## gas-phase formation of Rh(CH3)(CO)2 and Al(CH3)2Cl from RhCl(CO)2 and Al(CH3)3 via ligand exchange
ωB97X-D3(BJ) results
Rh-Cl distance (reacting bond in the first reactant): 2.24 Å
Rh-Cl Mayer bond order (reacting bond in the first reactant): 0.84
Hirshfeld charge on the Rh in the first reactant: 0.27 e
Al-C distance (reacting bond in the second reactant): 1.96 Å
Al-C Mayer bond order (reacting bond in the second reactant): 1.05
Hirshfeld charge on the Al in the second reactant: 0.59 e

## RhCl(CO)2 + SiCl3 → Rh(CO)2 + SiCl4 TS (abstraction, gas phase), doublet PES
ωB97X-D3(BJ) results
Rh-Cl distance (breaking bond): 2.55 Å
Rh-Cl Mayer bond order (breaking bond): 0.42
Si-Cl distance (forming bond): 2.17 Å
Si-Cl Mayer bond order (forming bond): 0.86

## first-order saddle point along the gas-phase silylation pathway from RhCl(CO)2 + SiH2Cl2 to Rh(SiHCl2)(CO)2 + HCl, singlet pathway, elementary step 2 of 2
ωB97X-D3(BJ) results
Rh-Cl distance (bond that the reaction breaks): 2.41 Å
Rh-Cl Mayer bond order (bond that the reaction breaks): 0.54
H-Si distance (bond that the reaction breaks): 2.72 Å
H-Si Mayer bond order (bond that the reaction breaks): 0.00
Rh-Si distance (bond that the reaction forms): 2.32 Å
Rh-Si Mayer bond order (bond that the reaction forms): 0.85

## gas-phase formation of RhH(CO)2 and Al(CH3)2Cl from RhCl(CO)2 and AlH(CH3)2 via ligand exchange
ωB97X-D3(BJ) results
Rh-Cl distance (reacting bond in the first reactant): 2.24 Å
Rh-Cl Mayer bond order (reacting bond in the first reactant): 0.84
Hirshfeld charge on the Rh in the first reactant: 0.27 e
Al-H distance (reacting bond in the second reactant): 1.59 Å
Al-H Mayer bond order (reacting bond in the second reactant): 0.94
Hirshfeld charge on the Al in the second reactant: 0.55 e

## gaseous [RhCl(cod)]2, cod: 1,5-cyclooctadiene
PBE0-D3(BJ) results
Rh-Cl distance (centre to ligand): 2.390 Å
shortest Rh-C distance (centre to ligand): 2.088 Å
longest Rh-C distance (centre to ligand): 2.105 Å
intrinsic atomic orbital charge on the central Rh: 0.52 e
Bader charge on the central Rh: 0.53 e
distance between the two central atoms: 2.943 Å

## the reactant complex of the gas-phase protolysis RhCl(CO)2 + CH3CH(CH3)OH → Rh(CH3CH(CH3)O)(CO)2 + HCl, singlet
ωB97X-D3(BJ) results
Rh-Cl distance (bond that the reaction breaks): 2.32 Å
Rh-Cl Mayer bond order (bond that the reaction breaks): 0.70
H-O distance (bond that the reaction breaks): 0.98 Å
H-O Mayer bond order (bond that the reaction breaks): 0.90
Rh-O distance (bond that the reaction forms): 2.14 Å
Rh-O Mayer bond order (bond that the reaction forms): 0.32

## the transition state of the gas-phase abstraction RhCl3 + SiH3 → RhCl2 + SiH3Cl, doublet path
ωB97X-D3(BJ) results
Rh-Cl distance (breaking bond): 2.31 Å
Rh-Cl Mayer bond order (breaking bond): 0.64
Si-Cl distance (forming bond): 2.31 Å
Si-Cl Mayer bond order (forming bond): 0.63

## gaseous RhCl3
PBE0-D3(BJ) results
remark: a ground state's spin is unsure
Rh-Cl distance (centre to ligand): 2.152 Å
intrinsic atomic orbital charge on the central Rh: 0.76 e
Bader charge on the central Rh: 0.91 e

## the gas-phase insertion RhCl(CO)2 + SiF2 → Rh(SiClF2)(CO)2
ωB97X-D3(BJ) results
Rh-Cl distance (broken bond, in the product): 3.51 Å
Rh-Cl Mayer bond order (broken bond, in the product): 0.05
Rh-Si distance (new bond in the product): 2.22 Å
Rh-Si Mayer bond order (new bond in the product): 1.12
Si-Cl distance (new bond in the product): 2.05 Å
Si-Cl Mayer bond order (new bond in the product): 1.16

## gaseous RhCl(CO), name: carbonylchlororhodium
ωB97X-D3(BJ) results
remark: a ground state's spin is unsure
Rh-Cl distance: 2.280 Å
Rh-C distance: 1.919 Å
C-Rh-Cl angle: 180 degrees

## vapor-phase conversion of RhCl3 and CH3 into RhCl2 and CH3Cl by an abstraction mechanism
ωB97X-D3(BJ) results
remark: a ground state's spin is unsure
Rh-Cl distance (reacting bond in the first reactant): 2.16 Å
Rh-Cl Mayer bond order (reacting bond in the first reactant): 1.09
Hirshfeld charge on the Rh in the first reactant: 0.47 e

## gaseous RhCl(PF3)2⁺, doublet, cation of: chlorobis(trifluorophosphine)rhodium
ωB97X-D3(BJ) results
Rh-Cl distance: 2.245 Å
shortest Rh-P distance (center to ligand): 2.159 Å
longest Rh-P distance (center to ligand): 2.280 Å
smallest Cl-Rh-P angle: 79 degrees
largest Cl-Rh-P angle: 177 degrees
P-Rh-P angle: 97 degrees

## the reactant complex of the gas-phase protolysis RhCl(CO)2 + HN(CH3)2 → Rh(N(CH3)2)(CO)2 + HCl, singlet
ωB97X-D3(BJ) results
Rh-Cl distance (bond that the reaction breaks): 2.33 Å
Rh-Cl Mayer bond order (bond that the reaction breaks): 0.70
H-N distance (bond that the reaction breaks): 1.02 Å
H-N Mayer bond order (bond that the reaction breaks): 0.92
Rh-N distance (bond that the reaction forms): 2.13 Å
Rh-N Mayer bond order (bond that the reaction forms): 0.39

## pre-reaction complex of the gas-phase ligand exchange RhCl(PF3)2 + Si2H6 → RhH(PF3)2 + SiH3SiH2Cl, spin multiplicity 1
ωB97X-D3(BJ) results
Rh-Cl distance (bond that the reaction breaks): 2.33 Å
Rh-Cl Mayer bond order (bond that the reaction breaks): 0.78
Si-H distance (bond that the reaction breaks): 1.60 Å
Si-H Mayer bond order (bond that the reaction breaks): 0.60
Rh-H distance (bond that the reaction forms): 1.73 Å
Rh-H Mayer bond order (bond that the reaction forms): 0.36

## gas-phase formation of RhCl(CO)2 and CH3CHCH2 from Rh(CH2CHCH2)(CO)2 and HCl by protonolysis
ωB97X-D3(BJ) results
Rh-Cl distance (new bond in the first product): 2.24 Å
Rh-Cl Mayer bond order (new bond in the first product): 0.84
Hirshfeld charge on the Rh in the first product: 0.27 e
H-C distance (new bond in the second product): 1.10 Å
H-C Mayer bond order (new bond in the second product): 0.96

## gaseous RhClBr2⁺, quartet, cation of: dibromochlororhodium
ωB97X-D3(BJ) results
remark: a ground state's spin is unsure; the ion may have a lower form
Rh-Cl distance: 2.133 Å
shortest Rh-Br distance (center to ligand): 2.226 Å
longest Rh-Br distance (center to ligand): 2.256 Å
Br-Rh-Br angle: 104 degrees
smallest Br-Rh-Cl angle: 106 degrees
largest Br-Rh-Cl angle: 150 degrees